Calculated properties

When H2 adsorbed on amorphous HfO2 with 6.7 OH per nm², carrying the product of Ru(tmm)(CO)3 → Ru(tmm)(CO)2* + CO (1.19 nm² cell) is calculated with r2SCAN+rVV10 (remark: one patch of a glass that a learned potential made), the shortest distance from the molecule's H to the surface's Hf is 3.04 Å and the net Bader charge of the adsorbed molecule is 0.00 e.